| Crystal | Space group | Method | Result |
|---|---|---|---|
| ordered In2.5Ga0.5S4 | #82 | TM | density of electronic states g(E) within roughly 0.4 eV on either side of the Fermi level 0.241 states/eV per atom |
| Ta3Fe3Ni3Al2Ga | Imm2 | optB86b-vdW | density of electronic states g(E) within roughly 0.4 eV on either side of the Fermi level 0.763 states/eV per atom; spin polarization around the Fermi energy 0.18 %; largest single-site spin moment (m_max) 0.956 Bohr magnetons |